First-principles data

Crystal, System, Theory, Remark, Result
an extra Ir atom in amorphous W50Si20N30, "relaxed from the largest voids, mean over sites", PBEsol on r2SCAN geometries, the same calculation in r2SCAN missed its lab check; a learned potential made the glass; single hops understate the barrier to diffusion, "lowest single-hop migration barrier 1.39 eV; insertion energy at the transition state of the easiest hop, with respect to bulk Ir 1.54 eV"
beta-gallium oxide, "C_i center, charge +3, spin 1/2, about Cs symmetry, nucleus: Ga with 6 O at 1.92 to 2.10 Å, 4.59 Å from the atom with the most spin", r2SCAN on HSE06 geometries, this charge is never the stable one; the isotropic part lacks core polarization; in a test radical the isotropic part was over 25% off the all-electron value, ⁶⁹Ga isotropic hyperfine coupling 26.7 MHz; dipolar hyperfine coupling T(⁶⁹Ga) (A∥ = A_iso + 2T) 1.04 MHz
the gas-phase dissociation NiBr(NH2)⁺ → Ni(NH2) + Br⁺, -, ωB97M-V//ωB97X-D3(BJ), not checked against measurements; a ground state's spin is unsure; spin-contaminated, D(0 K) 5.88 eV
one Hf atom on a free-standing octahedral (1T) SnS2 monolayer missing one S atom from its upper face, -, r2SCAN+rVV10, "not checked against measurements; may not be converged; the highest hop lies on one face, not in the crossing; a lower state that displaces an atom of the sheet isn't counted", penetration barrier through the sheet from the most stable site 3.30 eV